First-principles data

At the HSE level, GaPd2Fe [P4/mmm] (remark: doubtful: it includes the strain energy of another functional's geometry) shows a formation energy per atom of -0.55 eV/atom.
According to r2SCAN+rVV10, lead(IV) oxide (PbO2) [I41/amd] has a formation energy per atom of -0.94 eV/atom. In the lab, PbO2 (plattnerite, P42/mnm) shows a formation enthalpy of -277.4 kJ/mol (298.15 K).
According to GGA-PBEsol, CoIrFe4Si2 [P-4m2] has a formation energy per atom of -0.39 eV/atom.
At the DFT-LDA level, TiHf2SiO8 [P2/m] (remark: doubtful: it includes the strain energy of another functional's geometry) shows a formation energy per atom of -3.42 eV/atom.
At the HSE level, CuAuCs2Te2 [C2/m] shows a formation energy per atom of -0.80 eV/atom.
According to GGA-PBEsol, V2RhAuNi8 [P-4m2] has a formation energy per atom of -0.10 eV/atom.
According to MACE-MPA-0 (machine-learned potential), VSrSb2 [R-3m] (remark: doubtful: it relaxed to a cell whose proportions differ from the given one's by over 8%) has a formation energy per atom of -0.38 eV/atom.
At the mBEEF level, Ti2In3 [Fdd2] (remark: doubtful: it includes the strain energy of another functional's geometry) shows a formation energy per atom of -0.15 eV/atom.
At the TM level, Li2BaSi [P63/mmc] (remark: doubtful: it includes the strain energy of another functional's geometry) shows a formation energy per atom of -0.27 eV/atom.
According to GGA-PBEsol, Cu3NbV2 [P4/mmm] has a formation energy per atom of 0.13 eV/atom.
According to optB86b-vdW, InSc2S [R3m] (remark: doubtful: it includes the strain energy of another functional's geometry) has a formation energy per atom of -1.25 eV/atom.
According to DFT-LDA, CaGeTe2 [Fd-3m] (remark: doubtful: it includes the strain energy of another functional's geometry) has a formation energy per atom of -0.86 eV/atom.
At the r²SCAN level, InBa [Pm-3m] shows a formation energy per atom of -0.51 eV/atom.
At the GGA-PBEsol level, GaCuNi3Ca2Si [P3m1] shows a formation energy per atom of -0.42 eV/atom.
According to RPA@r2SCAN, NaCaTlSi [F-43m] has a formation energy per atom of -0.10 eV/atom.
At the AM05 level, Al4Ti3 [I4/mmm] shows a formation energy per atom of -0.21 eV/atom.